First-principles data

[r²SCAN] Pd/CdSe(0001): interfacial energy γ = 0.34 J/m^2
[HSE06 with r²SCAN's spin-orbit shift] PtSSe/WSeS bilayer: calculated bandgap of WSeS = 1.904 eV, calculated bandgap of PtSSe = 2.111 eV
[r²SCAN+rVV10 with HSE06 band edges] InSe on SnS (remark: this method failed a lab check: barrier for holes): valence band discontinuity ΔE_v (positive if higher in SnS) = 1.326 eV
[r²SCAN+rVV10] Cmmm Nb5B6(010) on Pn-3m Cu2O(111): smallest cross-interface atomic separation = 2.04 angstrom, interfacial dipole = -0.42 eV
[r²SCAN+rVV10] InSe(0001) [P63/mmc] covered by ZrTe3(001) [P21/m]: smallest cross-interface atomic separation = 3.69 angstrom, interfacial dipole = -0.04 eV
[r²SCAN+rVV10] La(001) deposited on VB(111): interfacial cleavage energy = 2.97 J/m^2, metal–substrate work of adhesion W_a (not exceeding 2σ_metal) = 1.68 J/m^2, Young contact angle θ_Y = 0 degrees, film–substrate separation = 2.15 angstrom
[r²SCAN with HSE06 band edges] YTe/ZnSe(110) (remark: this method failed its lab check): barrier height Φ_Bn = 0.65 eV, barrier height Φ_Bp = 1.64 eV
[r²SCAN+rVV10 with HSE06 band edges] film of ThGe(100) [Fm-3m] on GaAs(110) [F-43m] (remark: this method failed a lab check: a barrier's change between two metals on one substrate): barrier height Φ_Bn = 0.49 eV, barrier height Φ_Bp = 0.82 eV